Calculated properties

## BiPo3Tm [R3m, no. 160]
optB86b-vdW results
calculated density: 9.33 g/cm3
E_hull (compound itself excluded from the hull): 14 meV atom⁻¹

## AlCl4Cu [Pmn2_1, no. 31]
r2SCAN+rVV10 results
calculated density: 2.77 g/cm3
E_hull (compound itself excluded from the hull): 9 meV atom⁻¹
energy of cohesion: 3.63 eV atom⁻¹

## Cl2KMg2P [P-3m1, no. 164]
r2SCAN+rVV10 results
calculated density: 2.04 g/cm3
energy of cohesion: 3.40 eV atom⁻¹

## MnNa2PSn [P4/nmm, no. 129]
DFT-r2SCAN results
calculated density: 3.76 g/cm3
E_hull (compound itself excluded from the hull): 56 meV atom⁻¹
energy of cohesion: 2.88 eV atom⁻¹
total density of states (TDOS) at EF: 0.10 per eV per atom

## CaGaHSi [P3m1, no. 156]
DFT-PBE results
calculated density: 3.34 g/cm3
E_hull (compound itself excluded from the hull): 32 meV atom⁻¹
energy of cohesion: 3.22 eV atom⁻¹

## AlZr2 [P-6m2, no. 187]
DFT-r2SCAN results
calculated density: 5.37 g/cm3
energy of cohesion: 5.04 eV atom⁻¹
total density of states (TDOS) at EF: 0.685 per eV per atom
expt.: AlZr2 (phase not stated): density = 5.654 g/cm³ (X-ray density)

## ThRuAl2 [Cmcm]
DFT-PBE results
calculated density: 8.15 g/cm3
E_hull (compound itself excluded from the hull): 34 meV atom⁻¹
energy of cohesion: 5.57 eV atom⁻¹
total density of states (TDOS) at EF: 0.54 per eV per atom

## double perovskite CuO6Sr2W
r2SCAN+U results
calculated density: 6.93 g/cm3